| Compound | Space group | Case | Method | Surface energy [J/m²] |
|---|---|---|---|---|
| (010) Sb<sub>2</sub>SeTe<sub>2</sub> surface | Cm, No. 8 | 4.2 Å film | DFT (PBE) | 0.13 |